Computed values

- SiO₂/Si(001) interface, O atom (bonded to 2 Si at 1.62 to 1.64 Å with an angle of 118°; 2.7 Å from the defect's centre; 4.8 Å into the amorphous SiO2 from the interface) at an O vacancy (charge 0; 3.1 Å into the amorphous SiO2 from the interface) in a stack: HSE06 (remark: one small model of the interface) IAO atomic charge of oxygen in the electronic ground state -0.92 e